We ran PBEsol on infinite-layer CaCuO2 (under an applied pressure of 10 GPa) and found that its N(E) within ~0.2 eV of EF is 0.170 states/eV per atom, its mean Fermi speed is 6.801 10⁵ m/s, its orientationally averaged unscreened plasma frequency is 4.521 eV, its free-carrier plasma energy in the ab plane is 5.513 eV, its free-carrier plasma energy in the c direction is 0.734 eV and its orientation-averaged ρλ product is 17.26 10⁻¹⁶ Ω m².
We ran vdW-DF-C09 on hexagonal molybdenum phosphide (under an applied pressure of 4 GPa) and found that its N(E) within ~0.2 eV of EF is 0.373 states/eV per atom and its mean Fermi speed is 6.439 10⁵ m/s.
We ran PBEsol on TiRu2Al (space group Fm-3m) (at the lattice parameters of TiNi2Al) and found that its N(E) within ~0.2 eV of EF is 0.796 states/eV per atom, its mean Fermi speed is 3.751 10⁵ m/s, its orientationally averaged unscreened plasma frequency is 5.415 eV and its orientation-averaged ρλ product is 7.352 10⁻¹⁶ Ω m².
We ran LDA on V3NbN4 (space group Pm-3m) and found that its N(E) within ~0.2 eV of EF is 0.817 states/eV per atom.
When NbGa3 (space group I4/mmm) (biaxial ε∥ = -0.75%, (001) plane) is calculated with r2SCAN, the N(E) within ~0.2 eV of EF is 0.137 states/eV per atom, the orientationally averaged unscreened plasma frequency is 2.183 eV, the free-carrier plasma energy in the ab plane is 2.099 eV, the free-carrier plasma energy in the c direction is 2.340 eV, the orientation-averaged ρλ product is 51.78 10⁻¹⁶ Ω m² and the in-plane ρλ product is 60.58 10⁻¹⁶ Ω m².
When SnIn2 (space group Fm-3m) (at the lattice parameters of AuIn2) is calculated with PBEsol (remark: doubtful), the N(E) within ~0.2 eV of EF is 0.195 states/eV per atom and the mean Fermi speed is 9.251 10⁵ m/s.
When TiVC2 (space group P4/mmm) (at the lattice parameters of TiNbC2) is calculated with LDA, the N(E) within ~0.2 eV of EF is 0.482 states/eV per atom and the mean Fermi speed is 3.935 10⁵ m/s.
We ran PBEsol on Ti2AlCu (space group P4mm) (remark: doubtful: the average over energy may be far from the value at the Fermi level itself, and can even change the other way) and found that its N(E) within ~0.2 eV of EF is 0.816 states/eV per atom.